Calculated properties

LiBaTeF (space group P4/nmm) was studied in r2SCAN+rVV10, where its shear modulus equals 23 GPa and its Young's modulus equals 59 GPa.
Within r²SCAN, the (101) surface of MgZnAlO2(BO3) (space group Pbam) is found to have a surface energy of 1.29 J/m².
Pt4Ge (space group No. 87) was studied in r²SCAN, where its calculated band gap equals 0.00 eV.
Within HSE, BaCN2 (space group R3c) is found to have a calculated least direct gap of 3.98 eV and a calculated band gap with spin-orbit coupling of 3.83 eV.
Sr10As6O26 (space group No. 174) was studied in HSE, where its calculated least direct gap equals 3.99 eV and its calculated band gap with spin-orbit coupling equals 3.98 eV.
Within HSE, Lu2O2Se (space group P63/mmc) is found to have a calculated band gap of 3.03 eV.
AlMgB4 (space group No. 191) was studied in r2SCAN+rVV10, where its energy of formation equals -0.19 eV per atom.
Lu2GdH3O3 (space group No. 44) was studied in r²SCAN, where its net moment equals 0.00 μB per atom.